Calculated properties

With r²SCAN+rVV10, we obtain for a surface Co atom (bonded to 7 Si, and to Ge of the adsorbate; 0.5 Å below the adsorbate-free surface's top heavy atom) beside reacted GeH4 (split into GeH2 (on Co and Si) and 2 × H (on Si)) on clean Si-Co-Si trilayer-terminated CoSi2(111) (coverage = 0.91/nm2) (remark: other products may be lower) a smallest bonded Co–Si distance of 2.27 Å, a maximum Co–Si bond length of 2.39 Å and an interatomic distance of the Co-Ge bond (substrate to adsorbate) of 2.29 Å.